{"compound": "polar orthorhombic (Pca21) Hf0.5Zr0.5O2 with Ca on 3.12% of the cation sites and compensating vacancies on 1.56% of the O sites", "system": "(111) epitaxial film, biaxial strain of 0%, alloy modelled by one Zr16Hf15CaO63 SQS, spatially uniform switching where the spacer layers turn polar and the polar layers turn into spacers", "method": "DFT (PBEsol)", "remark": "not checked against measurements", "polarization reversal barrier [meV per formula unit]": 53.1, "energy of the switched state relative to the initial state, with the dopant sites unchanged [meV per formula unit]": 17.7, "P_s along c (ΔP/2) [μC/cm²]": 50.0}